DFT results

[transition-state theory on r2SCAN+rVV10] bare TiN(100), reaction MoCl5 → MoCl4* + Cl* at a full inhibitor layer of phenol (bound by phenol → C6H5O* + ½ H2; 5.6 per nm²), 1.78 nm² cell, gas at 10 Pa (remark: not checked against measurements; from a constrained structure, not a true saddle; its electronic state is in doubt; the adsorbed precursor is ionized, so this holds only at about one per cell; the final products' energy is unknown; the top may be a constrained point on the way into the layer; with estimated vibrations): log10 of net reaction events per site per second at 250 °C, disregarding competing reactions = -36.6, log10 of net reaction events per site per second at 400 °C, disregarding competing reactions = -28.9, log10 of net reaction events per site per second at 550 °C, disregarding competing reactions = -24.0